Calculated properties

Formula  Case  Theory  Remark  Result
InGaZnO<sub>4</sub> in the amorphous state  metal with a share of the trapped electrons at an O vacancy holding one H (charge -1; with two electrons trapped on metals)  LAK ΔSCF on r²SCAN geometries  not checked against measurements; a learned potential made the glass; some sites may ionize in a larger cell; some sites include a lasting rearrangement of the glass; most sites are probably less stable than at charge +1  Zn 2p XPS BE shift variability between sites where the probed atom is Zn (1 SD, n = 27) 0.35 eV
amorphous In-Ga-Zn oxide (In:Ga:Zn = 1:1:2)  random atom, defect-free  LAK ΔSCF on r²SCAN geometries  not checked against measurements; a learned potential made the glass  dispersion (1 s.d.) of zinc 2p core-level shifts among 16 sites 0.29 eV; avg. ΔBE(Zn 2p) (11 sites bonded to 4 O, vs. mean Zn BE of the defect-free film) -0.12 eV; avg. ΔBE(Zn 2p) (5 sites bonded to 5 O, vs. mean Zn BE of the defect-free film) 0.13 eV
amorphous Ga-Zn-O with Ga:Zn = 1:5  nearest metal to an H on metal at interstitial H (charge -1)  LAK ΔSCF on r²SCAN geometries  not checked against measurements; a learned potential made the glass; some sites include a lasting rearrangement of the glass; most sites probably have a lower form  Zn 2p XPS BE shift variability between sites where the probed atom is Zn (1 SD, n = 26) 0.26 eV